Computed values

crystal  symmetry  system  functional  remark  result
rhombohedral Mg2Cu3As  R-3m  -  r²SCAN  -  volume per atom 15 Å³ per atom
orthorhombic Si6Sn2CGe3  Fmm2  -  HSE12s  -  bulk modulus B 82 GPa
orthorhombic RbTlInNbTe4  I222  with the lattice vectors of CsTlInNbTe4  GGA-PBEsol  doubtful  average ε∞ 9.492; static refractive index n(0) averaged over directions 3.081
orthorhombic Cu3In4  Cmmm  -  WC  doubtful: it includes the strain energy of another functional's geometry  enthalpy of formation 0.1 eV per atom
trigonal GeVAsO6  P312  -  PET-OMat-S (machine-learned potential)  without LO-TO splitting  highest phonon wavenumber at q = 0 (without LO–TO splitting) 726 1/cm
InGaN2  I-42d  -0.5% biaxial strain in the (001) plane  r²SCAN  -  lattice parameter a 4.753 angstrom; c-axis lattice parameter 9.439 angstrom; crystal density 6.620 g cm⁻³; mean nearest-neighbour (NN) spacing 2.009 angstrom; distance from gallium to the closest atom in its first coordination shell 1.959 angstrom; longest center-to-vertex distance in the Ga coordination polyhedron 1.959 angstrom
monoclinic AgHg2InSe3S  Cm  -  GGA-PBEsol  -  volume per atom 27 Å³ per atom
tetragonal LiY2AuO2Te2  P-4m2  +2.4% strain along [100], no Poisson relaxation  PET-OMat-S (machine-learned potential)  -  E_strain 4.715 meV/atom; σ (uniaxial, tension positive) 2.961 GPa